DFT results

| crystal | case | functional | remark | result |
|---|---|---|---|---|
| atomic C adsorbed on Ir(111) | - | optB88-vdW//rev-vdW-DF2 | the same calculation in rev-vdW-DF2 missed its lab check | energy of formation from CH4(g) and H2(g) 1.46 eV |
| Cl_i defect in amorphous In-Ga-Zn oxide, cation ratio In:Ga:Zn = 1:3:6 | at a site hosting a chloride anion at q = -1, Cl coordinated to two Zn (2.28 Å, 2.34 Å), E_F = E_C, ½Cl2 reference | DD-PBE0 | a learned potential made the glass; not checked against measurements; one site in one model | ΔE_f (charge -1) -1.39 eV |
| CH3CHCH adsorbed on Mo(110) | - | optB88-vdW//rev-vdW-DF2 | the same calculation in rev-vdW-DF2 missed its lab check; some starts fell apart, so it may be short-lived | energy of formation from CH4(g) and H2(g) 1.37 eV |
| interstitial C near the interface of SiO2 on the polar faces of 4H-SiC | 0.9 Å into the amorphous SiO2 from interface 2, the C face, (000-1), of 4H-SiC against SiO2, bonded to 2 O + 1 Si at charge +1, bonded to 2 O + 2 Si at charge -2, Fermi level at the VBM of 4H-SiC, against graphite | hybrid DFT (HSE06) | one site in one model; includes a wider rearrangement of the stack; the defect moves or rebonds away from this site; not converged with the cell's size; not checked against measurements | ΔE_f, charge state -2 9.54 eV |
| CH3CH2O* on Rh(111) | - | RPBE//rev-vdW-DF2 | the same calculation in rev-vdW-DF2 missed its lab check | E_form (ref. CH4(g), H2O(g), H2(g)) 2.33 eV |
| interstitial H in the near-interface region of the Al2O3/GaN(0001) system | 3.7 Å into the amorphous Al2O3 from interface 1, the Ga face, (0001), of GaN against Al2O3, bonded to 1 O at charge +1, bonded to 2 Al at charge -1, Fermi level at the VBM of GaN, against H2 molecules | hybrid DFT (HSE06) | one site in one model; not checked against measurements | ΔE_f, charge state 0 2.40 eV; ΔE_f, charge state -1 3.38 eV |
| interstitial chlorine in amorphous InGaZnO4 quenched at 270 K/ps | at a site where it is a chloride anion at net charge -1, Cl bound to neighboring Zn at 2.36 Å and In at 2.70 Å, electron chemical potential at the CBM, μ_Cl = ½μ(Cl2) | HSE06 (relaxed in HSE06) | a learned potential made the glass; not checked against measurements; one site in one model; includes a lasting rearrangement of the glass | ΔE_f (charge -1) -0.78 eV |
| self-trapped hole center in the peroxide configuration (q = +2) in amorphous In-Ga-Zn oxide (3:2:1 cation ratio) | on atoms within a few Å of an O site at the top of the valence band, originally bonded to Ga at 2.01 Å, In at 2.12 Å, In at 2.12 Å, Zn at 2.15 Å, Fermi level at the conduction band minimum, against the perfect film | DD-PBE0 | a learned potential made the glass; not checked against measurements, and a related check on crystals missed; one site in one model | ΔE_f (charge +2) 4.18 eV |